First-principles data

formula	system	method	remark	result
the aqueous cleavage of the Si-H bond of SiH2(SiH3)-H (a cluster model of silicon) by HF with H3O⁺	3 further explicit waters, etchant at 1 mol/L, its parts already together, direct path with no adduct	ωB97M-V/SMD//B3LYP-D4	this method missed its lab check	Gibbs free energy of the reactant complex relative to the separated reactants at 25 °C 32.4 kJ/mol; Gibbs energy of the activated complex minus that of the isolated reactants at 25 °C (Si–F formation and Si–H rupture with 3-fold hydrogen transfer) 99.1 kJ/mol; Gibbs energy ΔG of the post-reactive complex relative to the reactants at infinite separation (25 °C) -44.8 kJ/mol
Al(CH3)3 on Al-terminated NiAl(100)	-	RPBE//rev-vdW-DF2	the same calculation in rev-vdW-DF2 missed its lab check; some starts fell apart, so it may be short-lived	energy of adsorption (negative = exothermic) -0.50 eV; formation energy E_f with respect to solid aluminum and gaseous CH4 and H2 1.60 eV